r2SCAN run on V3Ni4Pt2 (Immm) finished: volume = 12.3 Å³ per atom
r2SCAN run on Ru3GaGe2 (Cmmm) finished: crystallographic density Dx = 10.60 g/cm³, formation energy ΔEcp relative to the most competing phases = 7 meV/atom, crystal binding energy relative to isolated atoms = 5.20 eV atom⁻¹, DOS at EF = 0.26 per eV per atom
r2SCAN run on Y2Te2O7 (P2/c) finished: shear modulus = 39 GPa, elastic modulus = 99 GPa
r²SCAN+rVV10 run on NaSnP (R3m) finished: volume = 25.3 Å³ per atom
r²SCAN+rVV10 run on KCuS (Pnma) finished: volume = 28.6 Å³ per atom
r²SCAN+rVV10 run on SrAu2S2 (I4_1/amd) finished: net spin moment = 0.00 μB per atom
r2SCAN run on Ba24Zr3RuO31S (Pmm2) finished: ΔEf = -2.83 eV atom⁻¹
HSE06 run on Ba12H5I12F7 (P222) finished: calculated smallest direct gap = 4.68 eV, calculated Eg (with SOC) = 4.54 eV, crystallographic density Dx = 5.18 g/cm³, formation energy ΔEcp relative to the most competing phases = 1 meV/atom
HSE06 run on SrCa2Pb4S7 (I4/mmm) finished: calculated E_gap = 1.45 eV
r2SCAN run on In2Al5N4 (R3m) finished: ΔEf = -1.06 eV atom⁻¹
r²SCAN+U+rVV10 run on Fe9Si12B3O40NH8 (Cm) finished: volume = 14.2 Å³ per atom
r2SCAN run on Mg4Ir6AuAs6 (Im-3m) finished: net spin moment = 0.00 μB per atom
r2SCAN run on YNbO4 (P2/c) finished: net spin moment = 0.00 μB per atom
r2SCAN run on Be2Te3O8 (C2/c) finished: net spin moment = 0.00 μB per atom
r2SCAN run on GeSi3C4 (P6_3mc) finished: shear modulus = 191 GPa, elastic modulus = 443 GPa
HSE06 run on Tl2In2SiS6 (I4/mcm) finished: calculated smallest direct gap = 2.73 eV, calculated Eg (with SOC) = 2.34 eV
r2SCAN run on Hf3Au4Sn4 (I-42m) finished: ΔEf = -0.43 eV atom⁻¹
r2SCAN run on W2B (I4/mcm), (101) surface finished: specific surface energy = 3.50 J/m2
r2SCAN run on Ba3GeO4 (R3m), (11-20) surface (remark: on (11−20), nearest to O) finished: r2SCAN NH3* dissociation barrier = 0.27 eV, ETS for NH3 dissociation in r2SCAN = -0.24 eV, r2SCAN final-state (FS) energy of NH3 split into neighbouring adsorbates = -0.38 eV
r2SCAN run on LiBaAl3N4 (I4/m) finished: ΔEf = -1.28 eV atom⁻¹
HSE06 run on Sn12Ge4O31S (Fmm2) finished: volume = 11.6 Å³ per atom
r2SCAN run on In3TaO7 (C222_1) finished: volume = 12.5 Å³ per atom
r²SCAN+U run on CoHfO3 (R-3) finished: crystallographic density Dx = 8.20 g/cm³, formation energy ΔEcp relative to the most competing phases = 82 meV/atom
r2SCAN run on Pd3Pb3Bi4 (Cmcm) finished: ΔEf = -0.18 eV atom⁻¹
r2SCAN run on W5Os2Ir5 (P2/m) finished: ΔEf = -0.24 eV atom⁻¹
r2SCAN run on ScUS3 (Cmcm) finished: incompressibility = 84 GPa
r2SCAN run on Nd3Cu4Ge4 (Immm) finished: shear modulus = 59 GPa, elastic modulus = 148 GPa
HSE06 with spin-orbit coupling where it matters, over all directions run on GeTe3O8 (Ia-3), carriers: electrons finished: electron effective mass = 1.14 m_0
r2SCAN run on Hf2Os4AlSb(211) slab (P4/mmm) (remark: may be polar) finished: specific surface energy = 2.71 J/m2
r2SCAN run on Sr3RuO6 (P21/c) finished: elongation of the crystal's equilibrium form = 1.01, Wulff shape flatness = 1.03, dominant facet family's share of the equilibrium crystal shape (ECS) area = 21 %, weighted surface energy of the Wulff shape = 0.87 J/m2, formation energy at a particle size of 5 nm = -2.231 eV atom⁻¹, ECS sphericity = 0.95
r2SCAN run on Nb5S4(310) slab (I4/m) finished: specific surface energy = 1.08 J/m2
r²SCAN+rVV10 run on K19BaO(CN2)8F3(20-1) slab (Cm) finished: specific surface energy = 0.43 J/m2